DFT results

* SrFeRhAs$_{2}$ (F222), ordered, space group F222: PBEsol+DMFT largest lasting moment of a d shell in the paramagnet 0.348 μB, largest instantaneous moment of a d shell 1.812 μB, mass enhancement of the quasiparticles 1.267
* CsNa$_{2}$Cl$_{3}$ (P$\bar{3}$m1): DFT (PBEsol) static dielectric constant 7
* NbW$_{3}$Se$_{6}$Te$_{2}$ (P$\bar{6}$m2), -1.6% [1$\bar{1}$00] uniaxial strain: rev-vdW-DF2 volume 22 Å³/atom
* Y$_{5}$Ge$_{2}$O$_{12}$ (C2/m), -2.4% [100] uniaxial strain: r2SCAN meta-GGA volume 13 Å³/atom
* C16H4Br4N4 (P-1), +1.2% biaxial strain in the (100) plane: r²SCAN+D4 calculated smallest direct gap 1.696 eV
* C$_{8}$H$_{10}$ (P2$_{1}$/c), pressure: 4 GPa: HSE06+D3 mean electron effective mass 1.56 m_e
* D019 Ti3Sn (P63/mmc): r2SCAN meta-GGA volume 18 Å³/atom
* Cd$_{6}$S$_{2}$Se$_{3}$Te (Pm), +1.6% [001] uniaxial strain: Stillinger-Weber (force field) energy relative to the unstrained cell 1.974 meV/atom, uniaxial stress, positive in tension 1.404 GPa
* tetragonal zircon BiVO$_{4}$ (I4$_{1}$/amd), +1.2% biaxial strain parallel to (001): DFT (PBEsol) hole mass (harmonic mean over directions) 0.802 m_e, energy relative to the unstrained cell 1.986 meV/atom, mean in-plane stress, positive in tension 2.113 GPa
* Ti$_{2}$Pt$_{3}$S$_{4}$Se$_{6}$ (P3m1), pressure: 2 GPa: HSE06+D3(BJ) calculated band gap 0.0 eV
* CaNa$_{2}$Se$_{2}$ (P$\bar{3}$m1), lattice parameters set to CaAg$_{2}$Se$_{2}$ values: r2SCAN meta-GGA mean electron effective mass 0.25 m_e
* ScGa$_{3}$C$_{3}$ (P6$_{3}$/mmc): PET-OMat-S (machine-learned potential) formation energy 0.1 eV/atom
* BaTiO$_{3}$ (I4/m): DFT (PBEsol) (remark: doubtful) mean electron effective mass 1.68 m_e; vs measured: BaTiO3 (P4mm): electron mass = 6.5 m_e
* KIBr$_{6}$ (P$\bar{1}$): r2SCAN meta-GGA formation energy -0.7 eV/atom
* rhombohedral LaMnP2 (No. 166), in the unit cell of LaTiP2: SCAN+rVV10 net magnetic moment 0.9 μB/atom
* tetragonal HgCdAgBSe4 (I-4), uniaxial [100] strain of +2%: PET-OMAD-S (machine-learned potential) energy relative to the unstrained cell 1.104 meV/atom, uniaxial stress, positive in tension 0.767 GPa
* InAl$_{2}$N$_{3}$ (Amm2): DFT (PBEsol) mean electron effective mass 0.20 m_e
* Ti$_{4}$CuAl (P4/mmm), +1.5% biaxial strain parallel to (110): r2SCAN meta-GGA density of states within about 0.2 eV of the Fermi level 0.846 states/eV per atom, energy relative to the unstrained cell 3.805 meV/atom, mean in-plane stress, positive in tension 2.482 GPa
* C$_{20}$H$_{12}$N$_{4}$NiS$_{8}$ (P$\bar{1}$): rVV10 density of states within about 0.4 eV of the Fermi level 0.103 states/eV per atom, spin polarisation near the Fermi level -6.89 %, largest spin moment on one atom 0.253 μB
* CeNi (Cmcm), +0.5% [010] uniaxial strain: PBEsol+SOC density of states within about 0.2 eV of the Fermi level 2.707 states/eV per atom, mean Fermi velocity 1.199 10⁵ m/s
* Sc$_{5}$Co$_{4}$Pd (P4/mmm): r2SCAN meta-GGA volume 16 Å³/atom
* NbInF$_{3}$ (Pm$\bar{3}$m): DFT-LDA lowest optical phonon at the zone centre (negative if imaginary) -43.32 cm⁻¹
* Li2AgF3 (P-3m1), at 4.5 GPa: HSE06+BSE binding energy of the lowest direct exciton 1.759 eV, energy of the lowest bright exciton 3.457 eV
* Sc$_{4}$InSnC$_{2}$ (P$\bar{6}$m2): HSE06 hybrid DFT bulk modulus 97 GPa
* Li$_{14}$MnCuO$_{9}$ (P3), +2% biaxial strain parallel to (0001): DFT (PBEsol) volume 9 Å³/atom
* Zn$_{4}$Te$_{2}$SSe (Cm): evGW0@r²SCAN calculated smallest direct gap 2.199 eV
* BaNiS$_{2}$O$_{8}$ (R$\bar{3}$), lattice parameters set to BaNiSe$_{2}$O$_{8}$ values: MS0 largest spin moment on one atom 1.782 μB
* Ca$_{2}$RuCoSn$_{4}$ (Amm2), +0.5% biaxial strain parallel to (001): HSE06 hybrid DFT volume 22 Å³/atom
* C6H2F4O2 (P21/c), at 1 GPa: rVV10 mean electron effective mass 0.60 m_e
* Ta$_{5}$Pd$_{2}$ (I4/mmm): r2SCAN meta-GGA formation energy -0.2 eV/atom
* Ga$_{5}$Al$_{3}$Se$_{5}$S$_{3}$ (P3m1), -0.75% [1$\bar{1}$00] uniaxial strain: r²SCAN+D3(BJ) volume 23 Å³/atom
* CoPt3Ni4 (C2/m): HSEsol net magnetic moment 0.8 μB/atom